At the rev-vdW-DF2//r2SCAN+rVV10 level, the reaction Al* + 3 F* + 2 Sn(acac)2(g) → Al vacancy + AlF(acac)2(g) + 2 SnF(acac)(g) at a top Al atom (originally bonded to 6 F) on α-AlF3(01-12) at its sixfold site (1.92 nm² cell) (remark: r2SCAN+rVV10 missed its lab check on which materials etch) shows an energy of the overall reaction per atom removed of 3.42 eV.
According to HSE06-D3(BJ)//r2SCAN+rVV10, the reaction Zr* + 4 F* + 3 SiBr4(g) → ZrFBr3(g) + 3 SiFBr3(g) at the added Zr atom (originally bonded to 6 F) on β-ZrF₄(100) with one ZrF₄ adunit (periodic surface cell, 1.54 nm² in area) (remark: r2SCAN+rVV10 missed its lab check on which materials etch) has an energy of the overall reaction per atom removed of 0.76 eV.
At the rev-vdW-DF2//r2SCAN+rVV10 level, the reaction Y* + 3 F* + 3 SiCl4(g) → YCl3(g) + 3 SiFCl3(g) at the added Y atom (originally bonded to 6 F) on YF₃ (010) with one YF₃ unit added (periodic surface cell, 1.66 nm² in area) (remark: r2SCAN+rVV10 missed its lab check on which materials etch) shows an energy of the overall reaction per atom removed of 1.86 eV.
At the rev-vdW-DF2//r2SCAN+rVV10 level, the reaction Cu* + 2 HCl(g) + TMEDA(g) → Cu vacancy holding 2 H + CuCl2(TMEDA)(g) (TMEDA = tetramethylethylenediamine) at a top Cu atom (originally bonded to 3 O) on clean (111) surface of CuO (periodic surface cell, 1.39 nm² in area) (remark: not checked against measurements; another spin state is close in energy; its electronic state is in doubt; r2SCAN+rVV10 distorts this crystal's cell) shows an energy of the overall reaction per atom removed of -1.91 eV.
According to HSE06-D3(BJ)//r2SCAN+rVV10, the reaction Zr* + 4 F* + DME(g) → Zr vacancy + ZrF4(DME)(g) (DME = 1,2-dimethoxyethane) at a top Zr atom (originally bonded to 6 F) on beta-ZrF₄ (100) (periodic surface cell, 1.54 nm² in area) (remark: not checked against measurements) has an energy of the overall reaction per atom removed of 1.90 eV.
According to r2SCAN+rVV10, the reaction La* + 3 Cl* + HNMe2(g) → La vacancy + LaCl2(NMe2)(g) + HCl(g) at a top La atom (originally bonded to 8 Cl) on LaCl₃ (10-10) surface (periodic surface cell, 1.96 nm² in area) (remark: this method missed its lab check on which materials etch) has an energy of the overall reaction per atom removed of 6.19 eV.
At the r2SCAN+rVV10 level, the reaction Ga* + 3 F* + 3 Hdmae(g) → Ga vacancy + Ga(dmae)3(g) + 3 HF(g) (dmae = 2-dimethylaminoethoxide) at a top Ga atom (originally bonded to 5 F) on 5-fold site on the GaF₃(01-12) surface (periodic surface cell, 2.01 nm² in area) (remark: this method missed its lab check on which materials etch) shows an energy of the overall reaction per atom removed of 3.97 eV.
According to RPBE//r2SCAN+rVV10, the etch reaction GeO2(s) + 4 Hacac(g) → Ge(acac)4(g) + 2 H2O(g) of bulk solid GeO₂ [P42/mnm] (remark: only r2SCAN+rVV10 has a lab check's verdict) has an energy of the overall reaction per atom removed of 1.70 eV.